DFT results

We ran hybrid DFT (HSE06) on Re on Si's site in α-quartz SiO2 (P3221) (net spin 1 μB at charge +2 and 2 μB at charge +1) (remark: from an extrapolated curve; such barriers missed their lab check, and real ones can be far lower) and found that its classical capture barrier from the configuration-coordinate curves (hole capture at charge +1) is 0.02 eV. When indium replacing hafnium (InHf) in baddeleyite-type hafnium oxide (net spin 1 μB at charge 0 and 0 μB at charge -1) is calculated with HISS (remark: the same atoms are lower as another defect; such barriers missed their lab check, and real ones can be far lower), the classical capture barrier from the configuration-coordinate curves (electron capture at charge 0) is 2.27 eV. We ran DD-r2SCAN on Mn on Zn's site in wurtzite ZnO (P63mc) (net spin 4 μB at charge +1 and 5 μB at charge 0) (remark: the carrier changes its orbital on the way; such barriers missed their lab check, and real ones can be far lower) and found that its classical capture barrier from the configuration-coordinate curves (electron capture at charge +1) is 0.10 eV, its Marcus capture barrier (electron capture at charge +1) is 0.14 eV and its Marcus capture barrier (hole capture at charge 0) is 0.01 eV. When phosphorus replacing oxygen (PO) in IGZO (P2/m, monoclinic) (with its cations ordered, on the O site with 3 In + 1 Zn neighbours at a mean 2.12 Å, net spin 0 μB at charge +7 and 1 μB at charge +6, in a metastable form at charge +6) is calculated with HISS (remark: it has rearranged away from the named sites; one charge is never the lowest (negative U); an unsure charge correction; such barriers missed their lab check, and real ones can be far lower), the classical capture barrier from the configuration-coordinate curves (hole capture at charge +6) is 0.19 eV. We ran DD-r2SCAN on palladium replacing aluminum (PdAl) in corundum (alumina) (net spin 2 μB at charge -1 and 1 μB at charge -2) (remark: from an extrapolated curve; such barriers missed their lab check, and real ones can be far lower) and found that its classical capture barrier from the configuration-coordinate curves (electron capture at charge -1) is 0.50 eV. When a hydrogen–carbon defect pair (Hᵢ–C_Si) in β-silicon nitride (P6₃/m, hexagonal) (net spin 1 μB at charge 0 and 0 μB at charge -1, in a metastable form at charge -1) is calculated with DFT (r2SCAN) (remark: one charge is never the lowest (negative U); it has rearranged away from the named sites; such barriers missed their lab check, and real ones can be far lower), the classical capture barrier from the configuration-coordinate curves (electron capture at charge 0) is 0.22 eV, the Marcus capture barrier (electron capture at charge 0) is 0.00 eV and the Marcus capture barrier (hole capture at charge -1) is 0.34 eV. When platinum replacing gallium (PtGa) in monoclinic gallium oxide (on the Ga site with 6 O neighbours at a mean 2.00 Å, net spin 0 μB at charge +1 and 1 μB at charge 0) is calculated with hybrid DFT (HSE06) (remark: such barriers missed their lab check, and real ones can be far lower), the classical capture barrier from the configuration-coordinate curves (electron capture at charge +1) is 0.12 eV. We ran hybrid DFT (HSE06) on interstitial B in diamond cubic Si (Fd-3m) (net spin 0 μB at charge +1 and 1 μB at charge 0) (remark: one charge is never the lowest (negative U); the carrier changes its orbital on the way; such barriers missed their lab check, and real ones can be far lower) and found that its classical capture barrier from the configuration-coordinate curves (hole capture at charge 0) is 0.14 eV. When a nitrogen–hydrogen defect pair (Nᵢ–Hᵢ) in 4H-silicon carbide (net spin 1 μB at charge +1 and 0 μB at charge 0) is calculated with hybrid DFT (HSE06) (remark: such barriers missed their lab check, and real ones can be far lower), the classical capture barrier from the configuration-coordinate curves (electron capture at charge +1) is 2.20 eV, the Marcus capture barrier (electron capture at charge +1) is 2.07 eV, the classical capture barrier from the configuration-coordinate curves (hole capture at charge 0) is 0.01 eV and the Marcus capture barrier (hole capture at charge 0) is 0.01 eV. When molybdenum replacing gallium (MoGa) in wurtzite gallium nitride (P6₃mc, hexagonal) (net spin 1 μB at charge +2 and 2 μB at charge +1) is calculated with hybrid DFT (HSE06) (remark: such barriers missed their lab check, and real ones can be far lower), the classical capture barrier from the configuration-coordinate curves (electron capture at charge +2) is 0.75 eV, the Marcus capture barrier (electron capture at charge +2) is 0.69 eV and the Marcus capture barrier (hole capture at charge +1) is 0.16 eV. We ran DD-r2SCAN on bismuth replacing indium (BiIn) in bixbyite indium oxide (Ia3̄, cubic) (on the In site with 6 O neighbours at a mean 2.19 Å, net spin 0 μB at charge +2 and 1 μB at charge +1, in a metastable form at charge +2) (remark: the host also self-traps holes; such barriers missed their lab check, and real ones can be far lower) and found that its classical capture barrier from the configuration-coordinate curves (hole capture at charge +1) is 0.35 eV. We ran hybrid DFT (HSE06) on a silicon-site vacancy (VSi) in zincblende SiGe (F4̄3m, cubic) (an ordered alloy, net spin 2 μB at charge 0 and 3 μB at charge -1, in a metastable form at charge 0) (remark: the spin is unsure; such barriers missed their lab check, and real ones can be far lower) and found that its classical capture barrier from the configuration-coordinate curves (electron capture at charge 0) is 0.55 eV, its Marcus capture barrier (electron capture at charge 0) is 0.93 eV and its Marcus capture barrier (hole capture at charge -1) is 0.14 eV. When cobalt replacing zirconium (CoZr) in monoclinic zirconia (P2₁/c, monoclinic) (net spin 4 μB at charge +1 and 5 μB at charge 0) is calculated with DD-r2SCAN (remark: the same atoms are lower as another defect; the spin is unsure; the host also self-traps holes; from an extrapolated curve; such barriers missed their lab check, and real ones can be far lower), the classical capture barrier from the configuration-coordinate curves (hole capture at charge 0) is 0.00 eV and the Marcus capture barrier (hole capture at charge 0) is 0.01 eV.